Calculated properties

r2SCAN meta-GGA run on Ti4FeCu3 (P4/mmm) (remark: doubtful) finished: transverse sound velocity vt of the polycrystalline aggregate = 2.590 km/s, θD^el = 359.2 K
r2SCAN meta-GGA run on ScCuAlSn (Pmmm) finished: transverse sound velocity vt of the polycrystalline aggregate = 3.148 km/s, θD^el = 398.1 K
DFT-LDA run on PtSbSe (Pmn21) finished: transverse sound velocity vt of the polycrystalline aggregate = 1.833 km/s, θD^el = 219.7 K
PET-OMat-S (machine-learned potential) run on triclinic Li2HgSiSSe3 (No. 1), P1 chemical order, 50% hetero-pairs finished: transverse sound velocity vt of the polycrystalline aggregate = 1.838 km/s, θD^el = 212.1 K
DFT (PBEsol) run on monoclinic FeNiSe4 (No. 14) finished: transverse sound velocity vt of the polycrystalline aggregate = 3.109 km/s, θD^el = 408.2 K, spin polarization P close to the Fermi level = 0.12 %
r2SCAN meta-GGA run on monoclinic Mg6S5Se (No. 12) finished: transverse sound velocity vt of the polycrystalline aggregate = 4.339 km/s, θD^el = 545.0 K
MACE-MPA-0 (machine-learned potential) run on orthorhombic YHfPt6 (No. 38) finished: transverse sound velocity vt of the polycrystalline aggregate = 2.282 km/s, θD^el = 295.6 K
DFT (PBEsol) run on Cr6AlSi (P4/mmm) (remark: doubtful) finished: transverse sound velocity vt of the polycrystalline aggregate = 4.063 km/s, θD^el = 589.8 K
HSE06 hybrid DFT run on hexagonal ScCr2B6 (No. 191) finished: transverse sound velocity vt of the polycrystalline aggregate = 6.902 km/s, θD^el = 1102 K
HSE06 hybrid DFT run on Y2CoPt (P4/mmm) finished: transverse sound velocity vt of the polycrystalline aggregate = 2.304 km/s, θD^el = 278.1 K
DFT (PBEsol) run on BaCa3S4 (Cmmm) finished: transverse sound velocity vt of the polycrystalline aggregate = 3.307 km/s, θD^el = 373.9 K
r2SCAN meta-GGA run on orthorhombic LuScSi2 (No. 38) finished: transverse sound velocity vt of the polycrystalline aggregate = 3.493 km/s, θD^el = 431.0 K
PET-OMat-S (machine-learned potential) run on trigonal CsYMnCl6 (No. 163) finished: transverse sound velocity vt of the polycrystalline aggregate = 1.501 km/s, θD^el = 153.0 K
DFT (PBEsol) run on monoclinic RbInP (No. 12) finished: transverse sound velocity vt of the polycrystalline aggregate = 2.067 km/s, θD^el = 223.9 K
r2SCAN meta-GGA run on Cr3Pt5 (P4/mmm) finished: transverse sound velocity vt of the polycrystalline aggregate = 2.287 km/s, θD^el = 310.7 K
MACE-MPA-0 (machine-learned potential) run on monoclinic MoFe3B4 (No. 9) finished: transverse sound velocity vt of the polycrystalline aggregate = 4.193 km/s, θD^el = 680.8 K